{"formula": "LiCaPuF8", "sg": "C2", "xc": "r2SCAN+U", "Bader volume averaged over Li sites [Å3]": 3.2, "Bader volume averaged over Ca sites [Å3]": 11.4, "Bader volume averaged over Pu sites [Å3]": 13.4, "Bader volume averaged over F sites [Å3]": 14.4}
{"formula": "orthorhombic Ag₂FeO₄", "sg": "Fddd, #70", "xc": "r2SCAN+U", "Bader volume averaged over Ag sites [Å3]": 15.3, "Bader volume averaged over Fe sites [Å3]": 9.8, "Bader volume averaged over O sites [Å3]": 13.0}